SevenNet-l3i5+D3(BJ) (machine-learned potential) predicts that B$_{3}$Ba$_{5}$FO$_{9}$ (space group No. 8) (remark: without LO-TO splitting) has a highest zone-center phonon frequency of 1218 cm-1.

DFT-r2SCAN gives Fe$_{5}$Sc$_{4}$Zr (space group No. 123) (external pressure of 6 GPa) (remark: doubtful: the run may have ended in a false, metastable or unconverged electronic or spin state) a change in volume of -10.30 %.